Calculated properties

* gaseous Ni(allyl)2⁻, doublet, anion of: bis(allyl)nickel: ωB97X-D3(BJ) minimum center–ligand bond length r(Ni–C) 1.984 Å, maximum centre-to-ligand Ni–C distance 2.201 Å, allyl-Ni-allyl angle 166 degrees
* gaseous Ni(MeCp)(OH), name: hydroxo(methylcyclopentadienyl)nickel: ωB97X-D3(BJ) minimum center–ligand bond length r(Ni–C) 2.147 Å, maximum centre-to-ligand Ni–C distance 2.185 Å, d(Ni–O) 1.761 Å, MeCp-Ni-O angle 164 degrees
* gaseous Ni(CO)2(OH2)⁺, doublet, cation of: aquadicarbonylnickel: ωB97X-D3(BJ) minimum center–ligand bond length r(Ni–C) 1.920 Å, maximum centre-to-ligand Ni–C distance 1.933 Å, Ni–O distance (center to ligand) 1.991 Å, angle between two Ni–C bonds 102 degrees, smallest C–Ni–O bond angle 117 degrees, largest ∠C–Ni–O 141 degrees
* gaseous Ni(CH2CHCH2)2: PBE0-D3(BJ) shortest Ni-C distance from centre to ligand 1.957 Å, d_max(Ni-C), central Ni to ligand C 1.997 Å, central-atom Ni partial charge, IAO scheme 0.78 e, QTAIM charge on the central Ni atom 0.54 e
* gaseous Ni(MeCp)2, name: bis(methylcyclopentadienyl)nickel: ωB97X-D3(BJ) minimum center–ligand bond length r(Ni–C) 2.184 Å, maximum centre-to-ligand Ni–C distance 2.197 Å, MeCp-Ni-MeCp angle 177 degrees
* gaseous Ni(MeCp)(allyl)⁻, doublet, anion of: (allyl)(methylcyclopentadienyl)nickel: ωB97X-D3(BJ) minimum center–ligand bond length r(Ni–C) 1.960 Å, maximum centre-to-ligand Ni–C distance 2.584 Å, MeCp-Ni-allyl angle 170 degrees
* gaseous Ni(MeCp), name: (methylcyclopentadienyl)nickel: ωB97X-D3(BJ) minimum center–ligand bond length r(Ni–C) 2.139 Å, maximum centre-to-ligand Ni–C distance 2.160 Å
* gaseous Ni(C2H4)(CO), name: carbonyl(ethylene)nickel: ωB97X-D3(BJ) minimum center–ligand bond length r(Ni–C) 1.754 Å, maximum centre-to-ligand Ni–C distance 1.984 Å, C-Ni-C2H4 angle 140 degrees
* gaseous Ni(EtCp)F⁺, doublet, cation of: (ethylcyclopentadienyl)fluoronickel: ωB97X-D3(BJ) minimum center–ligand bond length r(Ni–C) 2.088 Å, maximum centre-to-ligand Ni–C distance 2.158 Å, d(Ni–F) 1.712 Å, EtCp-Ni-F angle 148 degrees
* gaseous Ni(EtCp)(OH)⁻, doublet, anion of: (ethylcyclopentadienyl)(hydroxo)nickel: ωB97X-D3(BJ) minimum center–ligand bond length r(Ni–C) 2.063 Å, maximum centre-to-ligand Ni–C distance 2.721 Å, d(Ni–O) 1.849 Å, EtCp-Ni-O angle 158 degrees
* gaseous Ni(allyl)2: PBE0-D3(BJ) shortest Ni-C distance, centre to ligand 1.957 Å, longest center-to-ligand Ni-C distance 1.997 Å, intrinsic atomic orbital partial charge on the central nickel 0.78 e, q_Bader(Ni), central atom 0.54 e
* gaseous Ni(C2Me2)(CO)3, C2Me2: 2-butyne: PBE0-D3(BJ) shortest Ni-C distance, centre to ligand 1.773 Å, longest center-to-ligand Ni-C distance 2.174 Å, intrinsic atomic orbital partial charge on the central nickel 0.69 e, q_Bader(Ni), central atom 0.47 e
* gaseous Ni(CO)3(OH2)⁻, doublet, in loosely held pieces, anion of: aquatricarbonylnickel: ωB97X-D3(BJ) minimum internuclear distance r_min(Ni–C) 1.768 Å